Simulation summary

With HSE06+D3, we obtain for InGaSeS2 in Cmc21 a net magnetization of 0.0 μB/atom. Calculations on LaAu₃In₄ in P4/mmm, No. 123 with r²SCAN yield a net magnetization of 0.0 μB/atom. Calculations on NaAg₄F₅ in I4/m, No. 87 with r²SCAN+rVV10 yield a net magnetization of 0.0 μB/atom. With r²SCAN, we obtain for C14 ZrAl2 in P63/mmc a net magnetization of 0.0 μB/atom. With HSE06, we obtain for CdO in F4̄3m, No. 216 a net magnetization of 0.0 μB/atom. Calculations on MgZnFe₄O₈ in R3m, No. 160 with r²SCAN+U yield a net magnetization of 0.7 μB/atom. As measured, Mg0.5Zn0.5Fe2O4 (alloy, Fd-3m) has a saturation moment per atom of 0.7 μB. With r²SCAN, we obtain for CrB-type YSi a net magnetization of 0.0 μB/atom. With r²SCAN, we obtain for antiperovskite Ti₃InC a net magnetization of 0.0 μB/atom. With r²SCAN, we obtain for La₂CuAu₂ in C2/m, No. 12 a net magnetization of 0.0 μB/atom. With r²SCAN, we obtain for Hf₂MoIn in P4/mmm, No. 123 a net magnetization of 0.0 μB/atom. Calculations on LaAg3Ni4O12 in Im-3 with r²SCAN yield a net magnetization of 0.2 μB/atom. Calculations on Fe₅B in P6̄m2, No. 187 with r²SCAN yield a net magnetization of 2.2 μB/atom. With PBEsol, we obtain for Hf₅Ge₃ in P6₃/mcm, No. 193 a net magnetization of 0.0 μB/atom. Calculations on Zr₂Nb₂C₃ in C2/m, No. 12 with r²SCAN yield a net magnetization of 0.0 μB/atom. Calculations on Mn₃Pt₅ in Cmmm, No. 65 with r²SCAN yield a net magnetization of 0.5 μB/atom. Calculations on NiAs-type NiBi with PBEsol yield a net magnetization of 0.0 μB/atom.